First-principles data

Calculations on solid Ti(C9H18N2O)2 (C9H18N2O has SMILES CC1(C)C[N-]CCOCC[N-]C1) (molecular crystal, sp. gr. P21/c, Z(primitive) = 4, assumed isotypic with the Zr analogue) with rev-vdW-DF2 (remark: this method missed its lab check on differences between like compounds; this functional's sublimation energies depend on the pseudopotentials) yield a static sublimation energy (no vibrations) of 136.0 kJ/mol, a sublimation enthalpy at 298 K (estimated as the static energy minus 2RT) of 131.1 kJ/mol, an energy to separate the crystal into unrelaxed molecules of 140.6 kJ/mol and an energy change of a free molecule on relaxing from its shape in the crystal of -4.6 kJ/mol.
Calculations on a Ga atom (bonded to 4 O at 1.79 to 1.87 Å) in amorphous phase of In-Ga-Zn-O with 4:1:1 cation stoichiometry (quenched sample no. 1, free of defects) with HSE06 on r2SCAN geometries (remark: such values missed their lab check; a learned potential made the glass) yield a quadrupole coupling C_Q of ⁷¹Ga of 13.5 MHz.
Calculations on the reaction W(CH)* → W* + CH* on W(110) with harmonic transition-state theory on RPBE//rev-vdW-DF2 yield a log10 of the forward rate constant in s⁻¹ (200 °C) of 11.2, a log10 of the forward rate constant in s⁻¹ (300 °C) of 11.4, a log10 of the forward rate constant in s⁻¹ (400 °C) of 11.6 and a log10 of the backward rate constant in s⁻¹ (300 °C, per site at unit coverages) of 7.8.
Calculations on an O atom (bonded to C, and to Cu of the surface; one of 2 alike) of intact adsorbed W(CO)6 on bare Cu(111) (coverage 1.14 per nm²) with r2SCAN on r2SCAN+rVV10 geometries (remark: at best metastable, as a reacted form is lower) yield a Bader charge of O (ground state) of -1.16 e, a Bader charge of O (with the core hole, counting its charge) of -0.77 e and an adsorbate's gain of Bader electrons with the core hole (which overstates the charge transfer) of 0.93.